First-principles data

Q: What does PBEsol+DMFT give for VHfW2S8 (Pma2, no. 28) ((2+2) SL)?
A: The largest paramagnetic-state d-shell local moment at long times is 0.315 Bohr magnetons, the largest instantaneous d-shell moment m_inst is 1.810 Bohr magnetons and the quasiparticle mass enhancement 1/Z is 1.112.

Q: What does HSE give for Ti2Rh (I4/mmm) (remark: doubtful: it includes the strain energy of another functional's geometry)?
A: The heat of formation is -0.8 eV atom⁻¹.

Task: estimate the HSE result for aluminum telluride (I41md, no. 109).
Answer: atomic volume 36 Å³/atom

Q: What does SCAN+rVV10 give for silver aluminium selenide (Pmn21, no. 31) (remark: doubtful: it includes the strain energy of another functional's geometry)?
A: The heat of formation is -0.6 eV atom⁻¹.

Q: What does PET-OMAD-S (machine-learned potential) give for La2MgN2 (I4/mmm, no. 139)?
A: The heat of formation is -1.0 eV atom⁻¹.

Q: What does GGA-PBEsol give for Pt2FeV (P4/mmm, no. 123) (remark: doubtful)?
A: The DOS near EF (about ±0.4 eV) is 0.821 states/eV per atom, the DOS spin polarization near EF is -73.89 %, the maximum site-projected spin moment is 2.363 Bohr magnetons, the magnetocrystalline anisotropy energy (MAE, easy axis positive) is -0.166 meV/atom, the MCA energy density (+ easy axis, − easy plane) is -1.967 MJ/m³ and the atomic orbital magnetic moment (most magnetic element) is 0.068 Bohr magnetons.

Task: estimate the r²SCAN result for ZnMgSe2 (Cmmm, no. 65) ((1+1) SL).
Answer: electron band mass 0.18 m_e

Q: What does MN15-L give for CrTiNa2Se4 (P2/m, no. 10)?
A: The computed band-gap energy is 0.0 eV.

Task: estimate the r²SCAN result for TiNi5 (Cmmm).
Answer: DOS near EF (about ±0.4 eV) 1.053 states/eV per atom

Task: estimate the r²SCAN result for AuCuAgI2Br2 (P-4, no. 81) ((2+2) SL).
Answer: DOS near EF (about ±0.4 eV) 0.809 states/eV per atom

Q: What does SG4 give for Cs2PdBi2 (Cmcm)?
A: The computed band-gap energy is 0.5 eV.

Task: estimate the GGA-PBEsol result for Mn4Fe (I4/m).
Answer: heat of formation 0.1 eV atom⁻¹

Task: estimate the MS-B86bl result for Mn4Pt (I4/m, no. 87) (remark: not the ground state; doubtful).
Answer: heat of formation 0.1 eV atom⁻¹

Q: What does r²SCAN give for Zr2B (R-3m)?
A: The heat of formation is -0.5 eV atom⁻¹.

Task: estimate the r²SCAN result for PtNiMo2 (Pmm2, no. 25) ((3+3) SL).
Answer: average distance between Ni and its 12 nearest neighbours 2.679 angstrom

Task: estimate the r²SCAN result for LaCN2Br (P21/m, no. 11).
Answer: atomic volume 17 Å³/atom